Simulation summary

crystal & symmetry & system & theory & electron affinity [eV] & expt. \\
\hline
RbV3O8 & P21/m & (010) surface, ending in VO over O, from the bulk band edges & r²SCAN & 5.6 & - \\
BiS2 & C2/m & (010) surface, ending in BiS2 over BiS2, from the bulk band edges & r2SCAN+rVV10 & 4.0 & - \\
V₂Fe₃Ge₂ (011̄5) surface & R3m, #160 & outermost layer V, subsurface Fe and Ge, from the bulk band edges & r²SCAN & 3.9 & - \\
AgMg₂GaSe₄ (110) surface & I4̄2m, #121 & outermost layer AgGaSe₂, subsurface Se, from the bulk band edges & HSE06 & 4.0 & - \\
MgPdO₃ (101̄1) surface & R3c, #161 & outermost layer O, subsurface Pd, O and Mg, from the bulk band edges & HSE06 & 5.1 & - \\
BeBr₂ (110) surface & Ibam, #72 & outermost layer Br, subsurface Br and 2 Be, from the bulk band edges & HSE06 & 1.3 & - \\
Cu₃PSe₄ (101) surface & I4̄2m, #121 & outermost layer a half layer of Cu, subsurface Se and Cu, from the bulk band edges & HSE06 & 4.1 & - \\
BaSrCuO₃ (100) surface & C2/m, #12 & outermost layer BaSrO₂, subsurface Cu₂O₂, from the bulk band edges & r²SCAN & 1.2 & - \\
NaInI4 & P21/c & (010) surface, ending in 2 I (out of 3 I) over I, In, I (out of 3 I) and 2 Na, from the bulk band edges & r2SCAN+rVV10 & 4.0 & - \\
Cs2Al2O(PO4)2 & P-1 & (1-11) surface, ending in O over O and AlO, from the bulk band edges & r²SCAN & 1.8 & - \\
MgSiAsP (001) surface & Cc, #9 & outermost layer a half layer of MgSi, subsurface AsP, from the bulk band edges & r²SCAN & 3.4 & - \\
YPtSb (311) surface & F4̄3m, #216 & outermost layer Y, subsurface Sb, from the bulk band edges & HSE06 & 2.1 & - \\
α-Ga2O3 & R-3c & (01-12) surface, ending in O over Ga, from the bulk band edges & r²SCAN & 3.7 & Ga2O3 (C2/m): electron affinity = 4 eV \\
LaAsO3 & P21/m & (001) surface, ending in O over As, from the bulk band edges & HSE06 & 1.9 & - \\
NaCa2IO6 & P21/c & (001) surface, ending in Ca over O, from the bulk band edges & r²SCAN & 1.1 & - \\
perovskite YGaO₃ (110) surface & - & outermost layer O, subsurface a half layer of O and Y, from the bulk band edges & HSE06 & 2.2 & - \\
cristobalite-like GeSe₂ (112) surface & I4̄2d, #122 & outermost layer 0.5 Se (out of 2 Se), subsurface Ge, from the bulk band edges & r2SCAN+rVV10 & 3.9 & - \\
Mg₂C₃ (011) surface & Pnnm, #58 & outermost layer Mg, subsurface C, from the bulk band edges & r²SCAN & 1.6 & - \\
CsMn₂V₂O₇Cl (001) surface & Pma2, #28 & outermost layer Cs, subsurface 2 O, from the bulk band edges & HSE06 & 0.9 & - \\
Gd₂CuO₄ (100) surface & Cmce, #64 & outermost layer a half layer of CuO₂, subsurface Gd, from the bulk band edges & r²SCAN & 5.5 & - \\
Cs₃Au₂Br₁₁ (010) surface & P2₁/c, #14 & outermost layer Br, subsurface Cs, from the bulk band edges & r2SCAN+rVV10 & 4.8 & - \\
CsPb(CO₃)F (101̄1) surface & P6̄m2, #187 & outermost layer 2 O, subsurface C, from the bulk band edges & r²SCAN & 1.6 & - \\
rhodonite (MnSiO3) & P-1 & (01-1) surface, ending in half a plane of O over Mn (out of MnO), O (out of MnO), half a plane of O and Si, from the bulk band edges & HSE06 & 2.7 & - \\
CuSe2O5 & C2/c & (100) surface, ending in Se over 2 O, from the bulk band edges & HSE06 & 3.2 & - \\